Relaxed structures from a DFT study of Ir(acac)3 adsorbed on Ir(211) precovered with 5.5 O per nm²

They can include metastable forms and reference structures, such as a clean host or a free molecule. Learned potentials proposed many of the starting structures, and made any amorphous part.

A slab (Ir120O10), relaxed in rev-vdW-DF2 with the first 60 atoms held:
130
Lattice="13.643 0 0 -2.7286 13.3674 0 0 0 25" pbc="T T F"
Ir 6.822 0 6
Ir -0.273 1.337 6
Ir 6.276 2.674 6
Ir -0.819 4.01 6
Ir 5.73 5.347 6
Ir -1.364 6.684 6
Ir 5.184 8.02 6
Ir -1.91 9.357 6
Ir 4.639 10.694 6
Ir -2.456 12.031 6
Ir 2.183 0.446 6.788
Ir 8.732 1.782 6.788
Ir 1.637 3.119 6.788
Ir 8.186 4.456 6.788
Ir 1.091 5.792 6.788
Ir 7.64 7.129 6.788
Ir 0.546 8.466 6.788
Ir 7.094 9.803 6.788
Ir 0 11.139 6.788
Ir 6.549 12.476 6.788
Ir 11.187 0.891 7.575
Ir 4.093 2.228 7.575
Ir 10.642 3.565 7.575
Ir 3.547 4.901 7.575
Ir 10.096 6.238 7.575
Ir 3.002 7.575 7.575
Ir 9.55 8.912 7.575
Ir 2.456 10.248 7.575
Ir 9.004 11.585 7.575
Ir 1.91 12.922 7.575
Ir 0 0 8.363
Ir 6.549 1.337 8.363
Ir -0.546 2.674 8.363
Ir 6.003 4.01 8.363
Ir -1.091 5.347 8.363
Ir 5.457 6.684 8.363
Ir -1.637 8.02 8.363
Ir 4.912 9.357 8.363
Ir -2.183 10.694 8.363
Ir 4.366 12.031 8.363
Ir 9.004 0.446 9.151
Ir 1.91 1.782 9.151
Ir 8.459 3.119 9.151
Ir 1.364 4.456 9.151
Ir 7.913 5.792 9.151
Ir 0.819 7.129 9.151
Ir 7.367 8.466 9.151
Ir 0.273 9.803 9.151
Ir 6.822 11.139 9.151
Ir -0.273 12.476 9.151
Ir 4.366 0.891 9.938
Ir 10.914 2.228 9.938
Ir 3.82 3.565 9.938
Ir 10.369 4.901 9.938
Ir 3.274 6.238 9.938
Ir 9.823 7.575 9.938
Ir 2.729 8.912 9.938
Ir 9.277 10.248 9.938
Ir 2.183 11.585 9.938
Ir 8.732 12.922 9.938
Ir 13.348 1.319 10.722
Ir 6.254 2.665 10.704
Ir 12.797 4.005 10.699
Ir 5.7 5.339 10.703
Ir 12.251 6.677 10.704
Ir 5.159 8.016 10.701
Ir 11.707 9.356 10.704
Ir 4.609 10.697 10.723
Ir 11.159 12.033 10.714
Ir 4.067 13.353 10.713
Ir 2.177 0.448 11.446
Ir 6.534 12.476 11.44
Ir 8.708 1.769 11.485
Ir 1.605 3.107 11.481
Ir 8.155 4.448 11.465
Ir 1.062 5.785 11.467
Ir 7.612 7.124 11.469
Ir 0.516 8.462 11.469
Ir 7.062 9.806 11.49
Ir -0.034 11.142 11.486
Ir 11.185 0.91 12.298
Ir 4.092 2.245 12.287
Ir 10.642 3.569 12.291
Ir 3.548 4.901 12.292
Ir 10.095 6.235 12.294
Ir 2.998 7.566 12.292
Ir 9.56 8.898 12.277
Ir 2.466 10.237 12.282
Ir 9.018 11.592 12.292
Ir 1.927 12.919 12.286
Ir 6.549 1.358 13.091
Ir 13.089 2.705 13.09
Ir 6.01 4.012 13.105
Ir -1.085 5.355 13.111
Ir 5.47 6.675 13.113
Ir -1.629 8.019 13.111
Ir 4.903 9.323 13.081
Ir -2.18 10.673 13.082
Ir 4.351 12.023 13.151
Ir 10.896 13.356 13.153
Ir 8.984 0.466 13.807
Ir 1.89 1.815 13.807
Ir 8.436 3.116 13.77
Ir 1.345 4.451 13.772
Ir 7.889 5.783 13.77
Ir 0.792 7.121 13.77
Ir 7.336 8.435 13.773
Ir 0.244 9.778 13.773
Ir -0.23 12.464 13.85
Ir 6.862 11.114 13.854
Ir 4.404 0.828 14.604
Ir 10.881 2.3 14.643
Ir 3.8 3.614 14.648
Ir 9.824 7.535 14.645
Ir 2.725 8.857 14.643
Ir 9.206 10.276 14.587
Ir 2.08 11.623 14.595
Ir 8.725 12.822 14.618
Ir 10.371 4.92 14.681
Ir 3.275 6.248 14.679
O 1.127 0.22 14.863
O 5.487 12.236 14.87
O 11.542 0.854 15.852
O 4.452 2.185 15.889
O 9.866 9.103 15.888
O 2.762 10.432 15.871
O 10.929 3.626 16.024
O 3.847 4.956 16.016
O 10.324 6.31 16.036
O 3.235 7.639 16.037

A slab (Ir120O10), relaxed in rev-vdW-DF2 with the first 60 atoms held:
130
Lattice="13.643 0 0 -2.7286 13.3674 0 0 0 25" pbc="T T F"
Ir 6.822 0 6
Ir -0.273 1.337 6
Ir 6.276 2.674 6
Ir -0.819 4.01 6
Ir 5.73 5.347 6
Ir -1.364 6.684 6
Ir 5.184 8.02 6
Ir -1.91 9.357 6
Ir 4.639 10.694 6
Ir -2.456 12.031 6
Ir 2.183 0.446 6.788
Ir 8.732 1.782 6.788
Ir 1.637 3.119 6.788
Ir 8.186 4.456 6.788
Ir 1.091 5.792 6.788
Ir 7.64 7.129 6.788
Ir 0.546 8.466 6.788
Ir 7.094 9.803 6.788
Ir 0 11.139 6.788
Ir 6.549 12.476 6.788
Ir 11.187 0.891 7.575
Ir 4.093 2.228 7.575
Ir 10.642 3.565 7.575
Ir 3.547 4.901 7.575
Ir 10.096 6.238 7.575
Ir 3.002 7.575 7.575
Ir 9.55 8.912 7.575
Ir 2.456 10.248 7.575
Ir 9.004 11.585 7.575
Ir 1.91 12.922 7.575
Ir 0 0 8.363
Ir 6.549 1.337 8.363
Ir -0.546 2.674 8.363
Ir 6.003 4.01 8.363
Ir -1.091 5.347 8.363
Ir 5.457 6.684 8.363
Ir -1.637 8.02 8.363
Ir 4.912 9.357 8.363
Ir -2.183 10.694 8.363
Ir 4.366 12.031 8.363
Ir 9.004 0.446 9.151
Ir 1.91 1.782 9.151
Ir 8.459 3.119 9.151
Ir 1.364 4.456 9.151
Ir 7.913 5.792 9.151
Ir 0.819 7.129 9.151
Ir 7.367 8.466 9.151
Ir 0.273 9.803 9.151
Ir 6.822 11.139 9.151
Ir -0.273 12.476 9.151
Ir 4.366 0.891 9.938
Ir 10.914 2.228 9.938
Ir 3.82 3.565 9.938
Ir 10.369 4.901 9.938
Ir 3.274 6.238 9.938
Ir 9.823 7.575 9.938
Ir 2.729 8.912 9.938
Ir 9.277 10.248 9.938
Ir 2.183 11.585 9.938
Ir 8.732 12.922 9.938
Ir 13.345 1.328 10.714
Ir 6.246 2.668 10.702
Ir 12.793 4.004 10.706
Ir 5.698 5.34 10.707
Ir 12.25 6.678 10.707
Ir 5.155 8.017 10.705
Ir 11.702 9.355 10.71
Ir 4.607 10.695 10.723
Ir 11.159 12.026 10.7
Ir 4.063 13.353 10.719
Ir 6.533 12.478 11.445
Ir 2.159 0.438 11.467
Ir 8.696 1.77 11.482
Ir 1.605 3.113 11.465
Ir 8.152 4.447 11.466
Ir 1.062 5.787 11.469
Ir 7.607 7.123 11.469
Ir 0.514 8.46 11.467
Ir 7.06 9.806 11.491
Ir -0.031 11.132 11.46
Ir 11.183 0.908 12.29
Ir 4.095 2.228 12.29
Ir 10.643 3.568 12.292
Ir 3.549 4.9 12.293
Ir 10.095 6.234 12.292
Ir 3.002 7.572 12.291
Ir 9.56 8.899 12.278
Ir 2.459 10.252 12.299
Ir 9.018 11.586 12.282
Ir 1.918 12.919 12.299
Ir 6.538 1.369 13.095
Ir -0.539 2.671 13.103
Ir 6.007 4.016 13.11
Ir -1.083 5.346 13.11
Ir 5.468 6.679 13.113
Ir -1.636 8.021 13.104
Ir 4.907 9.325 13.086
Ir -2.17 10.703 13.103
Ir -2.714 13.36 13.105
Ir 4.336 12.017 13.166
Ir 8.984 0.474 13.809
Ir 1.892 1.783 13.77
Ir 8.438 3.114 13.77
Ir 1.349 4.45 13.773
Ir 7.888 5.785 13.769
Ir 0.799 7.124 13.771
Ir 7.344 8.441 13.774
Ir 0.249 9.792 13.768
Ir -0.297 12.472 13.768
Ir 6.881 11.124 13.853
Ir 10.888 2.28 14.646
Ir 9.823 7.531 14.643
Ir 9.222 10.288 14.584
Ir 8.784 12.854 14.605
Ir 4.333 0.895 14.654
Ir 3.804 3.56 14.653
Ir 10.367 4.914 14.679
Ir 3.256 6.235 14.652
Ir 2.701 8.897 14.656
Ir 2.096 11.564 14.662
O 5.501 12.242 14.862
O 11.554 0.852 15.878
O 9.879 9.106 15.877
O 4.336 2.281 15.998
O 10.936 3.62 16.015
O 3.801 4.954 15.989
O 10.323 6.306 16.033
O 3.258 7.625 15.994
O 2.656 10.285 15.996
O 2.099 12.965 15.992

A slab (Ir120O10), relaxed in rev-vdW-DF2 with the first 60 atoms held:
130
Lattice="13.643 0 0 -2.7286 13.3674 0 0 0 25" pbc="T T F"
Ir 6.822 0 6
Ir -0.273 1.337 6
Ir 6.276 2.674 6
Ir -0.819 4.01 6
Ir 5.73 5.347 6
Ir -1.364 6.684 6
Ir 5.184 8.02 6
Ir -1.91 9.357 6
Ir 4.639 10.694 6
Ir -2.456 12.031 6
Ir 2.183 0.446 6.788
Ir 8.732 1.782 6.788
Ir 1.637 3.119 6.788
Ir 8.186 4.456 6.788
Ir 1.091 5.792 6.788
Ir 7.64 7.129 6.788
Ir 0.546 8.466 6.788
Ir 7.094 9.803 6.788
Ir 0 11.139 6.788
Ir 6.549 12.476 6.788
Ir 11.187 0.891 7.575
Ir 4.093 2.228 7.575
Ir 10.642 3.565 7.575
Ir 3.547 4.901 7.575
Ir 10.096 6.238 7.575
Ir 3.002 7.575 7.575
Ir 9.55 8.912 7.575
Ir 2.456 10.248 7.575
Ir 9.004 11.585 7.575
Ir 1.91 12.922 7.575
Ir 0 0 8.363
Ir 6.549 1.337 8.363
Ir -0.546 2.674 8.363
Ir 6.003 4.01 8.363
Ir -1.091 5.347 8.363
Ir 5.457 6.684 8.363
Ir -1.637 8.02 8.363
Ir 4.912 9.357 8.363
Ir -2.183 10.694 8.363
Ir 4.366 12.031 8.363
Ir 9.004 0.446 9.151
Ir 1.91 1.782 9.151
Ir 8.459 3.119 9.151
Ir 1.364 4.456 9.151
Ir 7.913 5.792 9.151
Ir 0.819 7.129 9.151
Ir 7.367 8.466 9.151
Ir 0.273 9.803 9.151
Ir 6.822 11.139 9.151
Ir -0.273 12.476 9.151
Ir 4.366 0.891 9.938
Ir 10.914 2.228 9.938
Ir 3.82 3.565 9.938
Ir 10.369 4.901 9.938
Ir 3.274 6.238 9.938
Ir 9.823 7.575 9.938
Ir 2.729 8.912 9.938
Ir 9.277 10.248 9.938
Ir 2.183 11.585 9.938
Ir 8.732 12.922 9.938
Ir 13.346 1.324 10.71
Ir 6.259 2.672 10.705
Ir 12.797 4.008 10.712
Ir 5.703 5.345 10.697
Ir 12.251 6.668 10.716
Ir 5.163 8.013 10.704
Ir 11.707 9.353 10.697
Ir 4.608 10.701 10.718
Ir 11.159 12.037 10.725
Ir 4.068 13.357 10.713
Ir 2.173 0.447 11.447
Ir 1.073 5.791 11.44
Ir 6.536 12.47 11.441
Ir 8.706 1.769 11.493
Ir 1.613 3.119 11.501
Ir 8.155 4.448 11.46
Ir 7.616 7.124 11.467
Ir 0.511 8.456 11.483
Ir 7.059 9.805 11.482
Ir -0.04 11.142 11.485
Ir 11.197 0.889 12.29
Ir 4.094 2.234 12.254
Ir 10.645 3.581 12.284
Ir 3.552 4.902 12.288
Ir 10.095 6.233 12.3
Ir 2.991 7.587 12.273
Ir 9.547 8.906 12.292
Ir 2.462 10.238 12.271
Ir 9.008 11.567 12.298
Ir 1.919 12.912 12.296
Ir 6.525 1.356 13.076
Ir 13.088 2.674 13.071
Ir 6.011 4.025 13.115
Ir 5.466 6.67 13.109
Ir 11.99 8.044 13.099
Ir 4.911 9.32 13.092
Ir 11.455 10.673 13.083
Ir 12.519 5.336 13.164
Ir 4.345 12.033 13.151
Ir 10.897 13.36 13.159
Ir 1.873 1.801 13.818
Ir 8.408 3.13 13.771
Ir 7.872 5.788 13.767
Ir 0.783 7.155 13.806
Ir 7.338 8.465 13.769
Ir 0.24 9.772 13.772
Ir 6.809 11.107 13.811
Ir -0.236 12.455 13.843
Ir 9.028 0.476 13.851
Ir 1.428 4.426 13.861
Ir 4.434 0.805 14.625
Ir 10.854 2.164 14.589
Ir 3.806 3.649 14.618
Ir 3.313 6.233 14.593
Ir 9.269 10.176 14.648
Ir 2.086 11.595 14.597
Ir 8.681 13.004 14.617
Ir 10.28 4.922 14.655
Ir 9.81 7.56 14.681
Ir 2.725 8.893 14.657
O 1.136 0.204 14.876
O 0.059 5.55 14.857
O 5.472 12.272 14.869
O 4.441 2.305 15.807
O 10.961 3.505 15.892
O 2.765 10.431 15.911
O 9.328 11.763 15.856
O 10.275 6.258 16.041
O 3.306 7.515 15.969
O 9.843 8.974 16.023

A slab (Ir120O10), relaxed in rev-vdW-DF2 with the first 60 atoms held:
130
Lattice="13.643 0 0 -2.7286 13.3674 0 0 0 25" pbc="T T F"
Ir 6.822 0 6
Ir -0.273 1.337 6
Ir 6.276 2.674 6
Ir -0.819 4.01 6
Ir 5.73 5.347 6
Ir -1.364 6.684 6
Ir 5.184 8.02 6
Ir -1.91 9.357 6
Ir 4.639 10.694 6
Ir -2.456 12.031 6
Ir 2.183 0.446 6.788
Ir 8.732 1.782 6.788
Ir 1.637 3.119 6.788
Ir 8.186 4.456 6.788
Ir 1.091 5.792 6.788
Ir 7.64 7.129 6.788
Ir 0.546 8.466 6.788
Ir 7.094 9.803 6.788
Ir 0 11.139 6.788
Ir 6.549 12.476 6.788
Ir 11.187 0.891 7.575
Ir 4.093 2.228 7.575
Ir 10.642 3.565 7.575
Ir 3.547 4.901 7.575
Ir 10.096 6.238 7.575
Ir 3.002 7.575 7.575
Ir 9.55 8.912 7.575
Ir 2.456 10.248 7.575
Ir 9.004 11.585 7.575
Ir 1.91 12.922 7.575
Ir 0 0 8.363
Ir 6.549 1.337 8.363
Ir -0.546 2.674 8.363
Ir 6.003 4.01 8.363
Ir -1.091 5.347 8.363
Ir 5.457 6.684 8.363
Ir -1.637 8.02 8.363
Ir 4.912 9.357 8.363
Ir -2.183 10.694 8.363
Ir 4.366 12.031 8.363
Ir 9.004 0.446 9.151
Ir 1.91 1.782 9.151
Ir 8.459 3.119 9.151
Ir 1.364 4.456 9.151
Ir 7.913 5.792 9.151
Ir 0.819 7.129 9.151
Ir 7.367 8.466 9.151
Ir 0.273 9.803 9.151
Ir 6.822 11.139 9.151
Ir -0.273 12.476 9.151
Ir 4.366 0.891 9.938
Ir 10.914 2.228 9.938
Ir 3.82 3.565 9.938
Ir 10.369 4.901 9.938
Ir 3.274 6.238 9.938
Ir 9.823 7.575 9.938
Ir 2.729 8.912 9.938
Ir 9.277 10.248 9.938
Ir 2.183 11.585 9.938
Ir 8.732 12.922 9.938
Ir 6.785 0.003 10.748
Ir 13.345 1.332 10.694
Ir 6.251 2.664 10.711
Ir 12.815 4.005 10.692
Ir 5.705 5.332 10.731
Ir 12.248 6.677 10.701
Ir 5.154 8.013 10.701
Ir 11.702 9.353 10.705
Ir 4.604 10.705 10.724
Ir 11.159 12.03 10.714
Ir 6.536 12.47 11.435
Ir 2.151 0.44 11.468
Ir 8.722 1.771 11.477
Ir 1.612 3.112 11.461
Ir 8.165 4.454 11.455
Ir 1.057 5.787 11.463
Ir 7.606 7.126 11.465
Ir 0.514 8.463 11.468
Ir 7.052 9.801 11.477
Ir -0.038 11.129 11.464
Ir 11.199 0.891 12.275
Ir 4.07 2.238 12.293
Ir 10.633 3.575 12.278
Ir 3.554 4.899 12.304
Ir 10.092 6.241 12.29
Ir 2.997 7.577 12.292
Ir 9.547 8.904 12.289
Ir 2.465 10.237 12.291
Ir 9 11.561 12.282
Ir 1.93 12.929 12.305
Ir 13.635 0.006 13.089
Ir -0.54 2.673 13.096
Ir 12.548 5.342 13.087
Ir 5.465 6.677 13.114
Ir -1.631 8.02 13.105
Ir 4.911 9.325 13.096
Ir 11.449 10.693 13.095
Ir 6.539 1.329 13.169
Ir 5.981 4.051 13.192
Ir 4.35 12.043 13.161
Ir 9.092 0.427 13.849
Ir 1.839 1.781 13.763
Ir 8.485 3.152 13.787
Ir 1.313 4.454 13.76
Ir 7.91 5.842 13.783
Ir 0.786 7.124 13.768
Ir 7.344 8.47 13.771
Ir 0.23 9.775 13.768
Ir 6.805 11.096 13.808
Ir -0.276 12.461 13.776
Ir 4.22 0.774 14.616
Ir 10.888 2.152 14.581
O 6.708 2.769 14.643
Ir 10.347 4.943 14.64
Ir 2.712 8.854 14.64
Ir 2.04 11.627 14.605
Ir 8.769 12.982 14.603
Ir 3.672 3.608 14.653
Ir 3.242 6.239 14.682
Ir 9.843 7.582 14.677
Ir 9.275 10.21 14.652
O 5.481 12.257 14.882
O 4.24 2.143 15.887
O 11.009 3.507 15.871
O 2.714 10.424 15.872
O 9.323 11.769 15.909
O 10.416 6.279 16.01
O 3.224 7.641 16.033
O 9.86 8.987 16.011
O 3.679 4.929 16.051

A slab (C15H21Ir121O16), relaxed in rev-vdW-DF2 with the first 60 atoms held:
173
Lattice="13.643 0 0 -2.7286 13.3674 0 0 0 30" pbc="T T F"
Ir 6.822 0 6
Ir -0.273 1.337 6
Ir 6.276 2.674 6
Ir -0.819 4.01 6
Ir 5.73 5.347 6
Ir -1.364 6.684 6
Ir 5.184 8.02 6
Ir -1.91 9.357 6
Ir 4.639 10.694 6
Ir -2.456 12.031 6
Ir 2.183 0.446 6.788
Ir 8.732 1.782 6.788
Ir 1.637 3.119 6.788
Ir 8.186 4.456 6.788
Ir 1.091 5.792 6.788
Ir 7.64 7.129 6.788
Ir 0.546 8.466 6.788
Ir 7.094 9.803 6.788
Ir 0 11.139 6.788
Ir 6.549 12.476 6.788
Ir 11.187 0.891 7.575
Ir 4.093 2.228 7.575
Ir 10.642 3.565 7.575
Ir 3.547 4.901 7.575
Ir 10.096 6.238 7.575
Ir 3.002 7.575 7.575
Ir 9.55 8.912 7.575
Ir 2.456 10.248 7.575
Ir 9.004 11.585 7.575
Ir 1.91 12.922 7.575
Ir 0 0 8.363
Ir 6.549 1.337 8.363
Ir -0.546 2.674 8.363
Ir 6.003 4.01 8.363
Ir -1.091 5.347 8.363
Ir 5.457 6.684 8.363
Ir -1.637 8.02 8.363
Ir 4.912 9.357 8.363
Ir -2.183 10.694 8.363
Ir 4.366 12.031 8.363
Ir 9.004 0.446 9.151
Ir 1.91 1.782 9.151
Ir 8.459 3.119 9.151
Ir 1.364 4.456 9.151
Ir 7.913 5.792 9.151
Ir 0.819 7.129 9.151
Ir 7.367 8.466 9.151
Ir 0.273 9.803 9.151
Ir 6.822 11.139 9.151
Ir -0.273 12.476 9.151
Ir 4.366 0.891 9.938
Ir 10.914 2.228 9.938
Ir 3.82 3.565 9.938
Ir 10.369 4.901 9.938
Ir 3.274 6.238 9.938
Ir 9.823 7.575 9.938
Ir 2.729 8.912 9.938
Ir 9.277 10.248 9.938
Ir 2.183 11.585 9.938
Ir 8.732 12.922 9.938
Ir 13.346 1.325 10.713
Ir 6.256 2.669 10.706
Ir 12.79 3.998 10.701
Ir 5.702 5.351 10.725
Ir 12.247 6.68 10.698
Ir 5.171 8.008 10.712
Ir 11.709 9.355 10.703
Ir 4.611 10.701 10.712
Ir 11.161 12.034 10.718
Ir 4.072 13.35 10.721
Ir 2.178 0.451 11.438
Ir 7.641 7.134 11.43
Ir 6.548 12.474 11.435
Ir 8.706 1.768 11.478
Ir 1.604 3.122 11.512
Ir 8.165 4.463 11.473
Ir 1.049 5.783 11.467
Ir 0.516 8.439 11.486
Ir 7.067 9.801 11.495
Ir -0.036 11.135 11.483
Ir 3.013 7.576 12.236
Ir 11.174 0.891 12.302
Ir 4.097 2.221 12.34
Ir 10.64 3.56 12.289
Ir 3.561 4.909 12.294
Ir 10.079 6.232 12.294
Ir 9.538 8.913 12.297
Ir 2.469 10.253 12.293
Ir 9.002 11.589 12.309
Ir 1.924 12.921 12.325
Ir 6.541 1.353 13.098
Ir 13.075 2.701 13.081
Ir 6.021 3.988 13.096
Ir 12.503 5.338 13.061
Ir 12.003 8.023 13.098
Ir 4.9 9.361 13.081
Ir 11.452 10.668 13.077
Ir 5.419 6.667 13.215
Ir 4.355 12.031 13.177
Ir 10.88 13.352 13.164
Ir 8.979 0.471 13.809
Ir 1.876 1.82 13.832
Ir 8.454 3.122 13.763
Ir 1.321 4.445 13.837
Ir 7.896 5.782 13.789
Ir 0.695 7.11 13.84
Ir 7.342 8.488 13.81
Ir 0.281 9.746 13.769
Ir 6.818 11.108 13.812
Ir -0.281 12.486 13.766
Ir 4.404 0.863 14.649
Ir 3.803 3.588 14.594
Ir 3.207 6.203 14.582
Ir 2.68 8.922 14.579
Ir 2.081 11.504 14.62
Ir 10.916 2.203 14.661
Ir 10.363 4.935 14.658
Ir 9.911 7.584 14.664
Ir 9.293 10.229 14.668
Ir 8.719 12.946 14.672
O 1.114 0.251 14.877
O 6.599 6.935 14.911
O 5.499 12.272 14.894
O 1.224 5.832 15.336
O 3.352 7.706 15.858
O 10.986 3.64 15.954
O 10.354 6.286 16.037
O 9.893 8.985 16.012
O 9.298 11.64 15.989
O 11.395 0.947 16.053
H 7.023 3.969 16.087
O 5.327 1.98 16.324
C 4.983 3.335 16.355
H -1 11.583 16.453
C 1.142 11.9 16.514
O 1.008 13.289 16.525
H 5.902 5.282 16.557
H 4.959 10.352 16.645
C 6.145 4.22 16.701
C 3.634 3.707 16.751
H -0.043 10.109 16.789
C 2.441 11.308 16.761
H 0.69 2.711 16.861
H 3.485 4.777 16.956
H 2.416 10.238 17.003
C -0.11 11.194 16.965
H 1.114 4.367 17.326
C 3.645 11.944 17.275
C 4.874 11.108 17.437
C 2.691 2.906 17.513
H 5.77 11.738 17.464
C 1.258 3.313 17.594
O 3.697 13.132 17.719
H 6.405 4.04 17.758
Ir 4.775 0.897 17.959
H -0.229 11.376 18.047
O 3.033 1.888 18.188
H 4.791 10.577 18.403
H 0.85 3.088 18.587
O 5.845 2.046 19.211
O 1.44 13.001 19.401
C 6.018 1.766 20.454
C 1.831 13.093 20.627
H 7.945 2.648 20.711
H 6.595 3.745 21.032
C 5.429 0.695 21.146
C 6.945 2.711 21.166
H 1.594 11.034 21.159
H 0.171 12.039 21.468
C 1.269 12.022 21.52
H 5.67 0.612 22.204
H 7.02 2.487 22.235
H 1.586 12.146 22.561

A slab (C15H21Ir121O16), relaxed in rev-vdW-DF2 with the first 60 atoms held:
173
Lattice="13.643 0 0 -2.7286 13.3674 0 0 0 30" pbc="T T F"
Ir 6.822 0 6
Ir -0.273 1.337 6
Ir 6.276 2.674 6
Ir -0.819 4.01 6
Ir 5.73 5.347 6
Ir -1.364 6.684 6
Ir 5.184 8.02 6
Ir -1.91 9.357 6
Ir 4.639 10.694 6
Ir -2.456 12.031 6
Ir 2.183 0.446 6.788
Ir 8.732 1.782 6.788
Ir 1.637 3.119 6.788
Ir 8.186 4.456 6.788
Ir 1.091 5.792 6.788
Ir 7.64 7.129 6.788
Ir 0.546 8.466 6.788
Ir 7.094 9.803 6.788
Ir 0 11.139 6.788
Ir 6.549 12.476 6.788
Ir 11.187 0.891 7.575
Ir 4.093 2.228 7.575
Ir 10.642 3.565 7.575
Ir 3.547 4.901 7.575
Ir 10.096 6.238 7.575
Ir 3.002 7.575 7.575
Ir 9.55 8.912 7.575
Ir 2.456 10.248 7.575
Ir 9.004 11.585 7.575
Ir 1.91 12.922 7.575
Ir 0 0 8.363
Ir 6.549 1.337 8.363
Ir -0.546 2.674 8.363
Ir 6.003 4.01 8.363
Ir -1.091 5.347 8.363
Ir 5.457 6.684 8.363
Ir -1.637 8.02 8.363
Ir 4.912 9.357 8.363
Ir -2.183 10.694 8.363
Ir 4.366 12.031 8.363
Ir 9.004 0.446 9.151
Ir 1.91 1.782 9.151
Ir 8.459 3.119 9.151
Ir 1.364 4.456 9.151
Ir 7.913 5.792 9.151
Ir 0.819 7.129 9.151
Ir 7.367 8.466 9.151
Ir 0.273 9.803 9.151
Ir 6.822 11.139 9.151
Ir -0.273 12.476 9.151
Ir 4.366 0.891 9.938
Ir 10.914 2.228 9.938
Ir 3.82 3.565 9.938
Ir 10.369 4.901 9.938
Ir 3.274 6.238 9.938
Ir 9.823 7.575 9.938
Ir 2.729 8.912 9.938
Ir 9.277 10.248 9.938
Ir 2.183 11.585 9.938
Ir 8.732 12.922 9.938
Ir 13.34 1.339 10.709
Ir 6.259 2.665 10.714
Ir 12.804 4.005 10.716
Ir 5.711 5.345 10.703
Ir 12.25 6.676 10.703
Ir 5.155 8.023 10.736
Ir 11.708 9.358 10.704
Ir 4.617 10.681 10.728
Ir 11.155 12.023 10.707
Ir 4.071 13.362 10.715
Ir 7.093 9.806 11.431
Ir 2.14 0.435 11.468
Ir 8.717 1.779 11.457
Ir 1.619 3.108 11.479
Ir 8.166 4.434 11.481
Ir 1.06 5.798 11.498
Ir 7.62 7.126 11.483
Ir 0.505 8.467 11.465
Ir -0.032 11.136 11.508
Ir 6.532 12.479 11.493
Ir 4.098 2.227 12.235
Ir 11.181 0.897 12.286
Ir 10.638 3.564 12.289
Ir 3.574 4.903 12.297
Ir 10.102 6.231 12.294
Ir 3.019 7.579 12.332
Ir 9.534 8.908 12.294
Ir 2.471 10.256 12.292
Ir 8.989 11.582 12.297
Ir 1.921 12.907 12.295
Ir 6.508 1.325 13.112
Ir -0.543 2.68 13.127
Ir 6.027 4.017 13.115
Ir -1.093 5.365 13.093
Ir 5.476 6.658 13.121
Ir 11.97 8.009 13.068
Ir 11.458 10.695 13.096
Ir 4.372 12.058 13.105
Ir 10.867 13.361 13.06
Ir 4.886 9.337 13.216
Ir 8.967 0.412 13.839
Ir 1.808 1.773 13.837
Ir 8.395 3.127 13.846
Ir 1.384 4.428 13.768
Ir 7.923 5.77 13.767
Ir 0.79 7.128 13.828
Ir 7.363 8.444 13.801
Ir 0.188 9.823 13.836
Ir 6.807 11.165 13.796
Ir -0.317 12.472 13.834
Ir 4.352 0.862 14.568
Ir 3.795 3.579 14.573
Ir 3.235 6.174 14.601
Ir 2.672 8.896 14.573
Ir 2.143 11.592 14.61
Ir 11.056 2.264 14.663
Ir 10.409 4.915 14.665
Ir 9.826 7.582 14.663
Ir 9.362 10.267 14.661
Ir 8.775 12.904 14.666
O 6.073 9.585 14.911
O 2.336 0.494 15.325
O 8.886 1.814 15.276
O 0.691 8.546 15.317
O 4.47 2.36 15.85
O 11.667 0.939 15.959
O 11.102 3.709 15.979
O 10.382 6.318 16.009
O 9.853 8.966 16.012
O 9.314 11.634 16.03
H 5.264 11.443 16.138
O 3.316 9.67 16.446
C 3.163 11.07 16.426
H 4.286 12.909 16.443
H 1.074 4.241 16.48
H 6.375 6.525 16.493
H -0.149 5.538 16.736
H -1.14 10.831 16.711
C 4.419 11.85 16.706
H 3.418 4.721 16.838
H 5.735 4.884 16.766
C 3.257 5.807 16.816
C 1.859 11.589 16.773
H 1.808 12.662 17.005
C 0.804 5.118 17.086
C 1.876 6.167 17.1
C 5.78 5.898 17.18
C 4.421 6.507 17.342
H -0.636 12.436 17.261
O 1.496 7.325 17.442
C 0.819 10.86 17.502
C -0.583 11.366 17.503
H 4.657 11.766 17.776
O 4.388 7.602 17.99
H 0.657 4.784 18.129
H 6.3 5.898 18.149
Ir 2.735 8.726 18.175
O 1.05 9.842 18.22
H -1.075 11.138 18.457
O 3.886 10.097 19.087
O 2.227 7.779 19.872
H 6.017 11.034 20.33
C 4.098 10.094 20.358
H 4.661 12.157 20.498
C 5.039 11.174 20.814
C 2.668 8.139 21.027
C 3.541 9.204 21.287
H 5.171 11.17 21.902
H 2.447 6.239 21.987
H 1.057 7.319 22.169
C 2.156 7.287 22.155
H 3.819 9.357 22.328
H 2.542 7.617 23.126
